## ScGeSe3 in P-31m, No. 162
HSE results
computed band gap: 1.66 eV

## Ba3SiO5 in I4/mcm
HSE results
computed band gap: 5.02 eV

## Zn2Ge5N8 in Pmn21, No. 31
HSE results
computed band gap: 2.95 eV

## Ga2SnSe3 in P63mc, No. 186
HSE results
computed band gap: 1.41 eV

## MgSn6Ge7Te14 in R3, No. 146
HSE results
computed band gap: 0.79 eV

## Ba2HgF6 in P-3m1, No. 164
r2SCAN0 results
computed band gap: 6.38 eV

## Hg3Mo8Se16 in R3m
r2SCAN+rVV10 results
computed band gap: 1.14 eV

## V2MoN3 in P-62m
r²SCAN results
computed band gap: 0.00 eV